Simulation summary

formula; symmetry; system; functional; result; measured
PtRhMn2; Fm-3m; transition: Curie; PBE force theorem; "Weiss constant θ from force-theorem Jij 287 K; width of the magnon spectrum from force-theorem calculations 50 meV; spin-wave stiffness D from the magnetic force theorem 97 meV Å²"; -
MnTc3V2; P-3m1; transition: Curie; PBE force theorem; Weiss constant θ from force-theorem Jij 124 K; -
FeCsO2; I-42d; transition: Néel; PBE force theorem; "Weiss constant θ from force-theorem Jij -2044 K; width of the magnon spectrum from force-theorem calculations 350 meV; spin-wave velocity (magnetic force theorem) 112.4 km s⁻¹"; -
zinc-blende CoO; F-43m; transition: Néel; PBE force theorem; "Weiss constant θ from force-theorem Jij -592 K; width of the magnon spectrum from force-theorem calculations 131 meV; spin-wave velocity (magnetic force theorem) 40.9 km s⁻¹"; CoO (Fm-3m): Curie-Weiss temperature -330 K (fcc magnetic ion lattice)
Co3Fe3Si2; P-4m2; transition: Curie; PBE force theorem; "Weiss constant θ from force-theorem Jij 1302 K; width of the magnon spectrum from force-theorem calculations 703 meV; spin-wave stiffness D from the magnetic force theorem 517 meV Å²"; -
Co; P63/mmc; transition: Curie; LDA force theorem; "Weiss constant θ from force-theorem Jij 1420 K; width of the magnon spectrum from force-theorem calculations 620 meV; spin-wave stiffness D from the magnetic force theorem 580 meV Å²"; "Co (fcc, Fm-3m): Curie-Weiss temperature 1408 K; Co (hcp, P63/mmc): spin-wave stiffness 500 meV Å² (298 K)"
LiRuWO6; P-421m; transition: Néel; PBE force theorem; "Weiss constant θ from force-theorem Jij -222 K; width of the magnon spectrum from force-theorem calculations 112 meV; spin-wave velocity (magnetic force theorem) 35.9 km s⁻¹"; -
cubic double perovskite MoCrSr2O6; -; transition: Curie; PBE force theorem; "Weiss constant θ from force-theorem Jij 644 K; width of the magnon spectrum from force-theorem calculations 207 meV; spin-wave stiffness D from the magnetic force theorem 888 meV Å²"; -
cubic perovskite thallium manganese trichloride; Pm-3m; transition: Néel; PBE force theorem; "Weiss constant θ from force-theorem Jij -678 K; width of the magnon spectrum from force-theorem calculations 74 meV; spin-wave velocity (magnetic force theorem) 32.2 km s⁻¹"; Curie-Weiss temperature -231 K (powder, fit above 160 K)
V3Co3O8; R-3m; transition: Curie; PBE force theorem; "Weiss constant θ from force-theorem Jij -441 K; width of the magnon spectrum from force-theorem calculations 561 meV"; -
CoFe2GeO6; R3; transition: Curie; PBE force theorem; Weiss constant θ from force-theorem Jij -906 K; -
manganic fluoride; R-3; transition: Curie; PBE force theorem; "Weiss constant θ from force-theorem Jij 289 K; width of the magnon spectrum from force-theorem calculations 102 meV; spin-wave stiffness D from the magnetic force theorem 46 meV Å²"; MnF3 (C2/c): Curie-Weiss temperature 8 K